CrS (P63/mmc) by LDA (VWN) (remark: not the ground state) -> magnetization M 1.75 μ_B/atom
SrFeF₆ (R3̄) by AM05 -> magnetization M 0.25 μ_B/atom
TaZrCrRu (P4mm) by LAK -> magnetization M 0.22 μ_B/atom
FeCoNi₂ (P4/mmm) by OFR2 -> magnetization M 1.40 μ_B/atom
Mo₂MnVPt₄ (Cmmm) by DFT (LDA) -> magnetization M 0.29 μ_B/atom
Ti₄NbCo (P4/mmm), [001]–[100] shear strain: +2.25% by hybrid DFT (HSE06) -> magnetization M 0.17 μ_B/atom
Li2MoBr6 (R-3) by r2SCAN+rVV10 -> magnetization M 0.22 μ_B/atom
MgNiO2 (I41/amd), +2% biaxial strain in the (001) plane by OFR2 (remark: not the ground state) -> magnetization M 0.50 μ_B/atom
TiVZn₄ (F4̄3m) by DFT (PBEsol) (remark: not the ground state) -> magnetization M 0.32 μ_B/atom
MoVS2Se2 (P3m1), at 3 GPa by PBEsol+SOC -> magnetization M 0.12 μ_B/atom
MnNiPdO₆ (P312) by r2SCAN+rVV10 -> magnetization M 0.33 μ_B/atom
GdSiO (C2/m), -1% axial strain in the [112̄0] direction by r2SCANh -> magnetization M 0.00 μ_B/atom
HfVS₄ (P2/m) by rVV10 -> magnetization M 0.17 μ_B/atom
lanthanum cobaltate (Imma), at the lattice parameters of LaAlO₃ by HISS -> magnetization M 0.00 μ_B/atom [experiment: LaCoO3 (phase not stated): saturation moment per atom = 0.14 μB (epitaxial film under tensile strain)]
Mn₂CoSn₃ (Cmmm) by HSEsol -> magnetization M 1.53 μ_B/atom
Mn5S4Se (Cm), on the lattice of Cd5S4Se by WC -> magnetization M 2.50 μ_B/atom
Sr₂MnSeO₆ (I4/m) by EV93 (remark: not the ground state) -> magnetization M 0.30 μ_B/atom
Co₄Al₃Ge (Pmmm) by DFT (LDA) -> magnetization M 0.00 μ_B/atom
SrVO₂ (R3̄m), at the lattice parameters of CaVO₂ by hybrid DFT (HSE06) -> magnetization M 0.75 μ_B/atom
Pt₃Ni₂Au (P4/mmm), at 10 gigapascals by DFT (PBEsol) -> magnetization M 0.34 μ_B/atom
MgRhNi₂C (P4/mmm), at the lattice parameters of MgCoNi₂C by DFT (r2SCAN) -> magnetization M 0.00 μ_B/atom
Fe₄Ga₃ (I4/mmm) by DFT (PBEsol) -> magnetization M 1.21 μ_B/atom
dicobalt silicide (Fm3̄m) by WC (remark: doubtful) -> magnetization M 0.11 μ_B/atom
Co₅Pd (P3̄m1), at 5 gigapascals by WC -> magnetization M 1.43 μ_B/atom
Ca₄Pt₂FeNiN₂ (I4/mmm) by optB88-vdW -> magnetization M 0.15 μ_B/atom
Cd₂MnI₆ (P3̄1m) by HISS -> magnetization M 0.56 μ_B/atom
MgPd₃Co₂ (P3̄m1) by rSCAN -> magnetization M 0.76 μ_B/atom
Fe2CoGa (F-43m) by PBEsol+SOC -> magnetization M 1.31 μ_B/atom [experiment: Fe2CoGa (L2_1, Fm-3m): saturation moment per atom = 1.27 μB]
Co8N (Fm-3m), +3% shear strain between [001] and [110] by DFT (LDA) -> magnetization M 1.18 μ_B/atom
Ba₂LaFeO₆ (Fm3̄m) by r2SCANh (remark: not the ground state) -> magnetization M 0.30 μ_B/atom
LiFe₂Si (Fm3̄m) by WC -> magnetization M 0.61 μ_B/atom
thallium cobalt trichloride (P6₃/mmc), (101̄0) biaxial strain, ε = -1.6% by DFT (PBEsol) -> magnetization M 0.60 μ_B/atom